Computed values

1. BaHfS$_{3}$ (R$\bar{3}$): MACE-MPA-0 (machine-learned potential) lowest ω$_{opt}$(Γ) (< 0 if imaginary) 66.26 cm-1
2. In$_{6}$Ga$_{2}$N (Fm$\bar{3}$m): MACE-MPA-0 (machine-learned potential) lowest ω$_{opt}$(Γ) (< 0 if imaginary) -29.72 cm-1
3. InGeS$_{3}$ (P$\bar{3}$1m): rev-vdW-DF2 lowest ω$_{opt}$(Γ) (< 0 if imaginary) 47.83 cm-1
4. Hf$_{2}$CoMg (F$\bar{4}$3m): BEEF-vdW lowest ω$_{opt}$(Γ) (< 0 if imaginary) 70.15 cm-1